Within HSE06, Sr_Zr–F_O in monoclinic ZrO₂ (charge 0, spin 1/2, on the O site with 3 Zr at a mean 2.09 Å, about C1 symmetry, nucleus: Zr with 7 O at 2.03 to 2.44 Å, 2.05 Å from the atom with the most spin) (remark: this charge is never the stable one; the isotropic part lacks core polarization) is found to have a ⁹¹Zr anisotropic hyperfine coupling constant b (A∥ = a + 2b) of 0.81 MHz.
Within r2SCAN on HSE06 geometries, Zr_Hf–Ta_Hf in monoclinic HfO₂ in P2₁/c (charge 0, spin 1/2, about C1 symmetry, nucleus: Zr with 7 O at 2.04 to 2.28 Å, part of the defect, 3.4 Å from the atom with the most spin) (remark: hardly checked against measurements for such a metal; the isotropic part lacks core polarization; in a test radical the isotropic part was over 25% off the all-electron value) is found to have a ⁹¹Zr anisotropic hyperfine coupling constant b (A∥ = a + 2b) of 0.85 MHz.
Within PBEsol on HSE06 geometries, P_Si–Al_Si in tetragonal ZrSiO₄ in I4₁/amd (charge +1, spin 1/2, about Cs symmetry, nucleus: Zr with 8 O at 2.12 to 2.34 Å, 2.34 Å from the atom with the most spin) (remark: the isotropic part lacks core polarization) is found to have a ⁹¹Zr anisotropic hyperfine coupling constant b (A∥ = a + 2b) of 0.33 MHz.
Sr_Hf–La_Zr in ordered Hf₀.₅Zr₀.₅O₂ in Pc (polar orthorhombic phase, Hf and Zr in alternate (001) planes, charge 0, spin 1/2, about C1 symmetry, nucleus: Zr with 7 O at 2.11 to 2.19 Å, 2.14 Å from the atom with the most spin) was studied in r2SCAN on HSE06 geometries (remark: the defect's images may have set the spin's place; the isotropic part lacks core polarization; in a test radical the isotropic part was over 25% off the all-electron value), where its ⁹¹Zr anisotropic hyperfine coupling constant b (A∥ = a + 2b) equals 0.27 MHz.
Within HSE06, Zr_Al–Y_Al in wurtzite AlN in P6₃mc (charge 0, spin 1/2, about Cs symmetry, nucleus: Zr with 5 N at 2.05 to 2.72 Å, part of the defect and with the most spin) (remark: hardly checked against measurements for such a metal; the orbital term is left out, and may be large; the isotropic part lacks core polarization) is found to have a ⁹¹Zr anisotropic hyperfine coupling constant b (A∥ = a + 2b) of 15.5 MHz.
Within r2SCAN on HSE06 geometries, Zr_Y–F_O in cubic Y₂O₃ (charge +1, spin 1/2, on the Y site with 6 O at a mean 2.28 Å, about C1 symmetry, nucleus: Zr with 5 O at 2.06 to 2.25 Å, part of the defect and with the most spin) (remark: hardly checked against measurements for such a metal; the orbital term is left out, and may be large; the isotropic part lacks core polarization; in a test radical the isotropic part was over 25% off the all-electron value) is found to have a ⁹¹Zr anisotropic hyperfine coupling constant b (A∥ = a + 2b) of -6.75 MHz.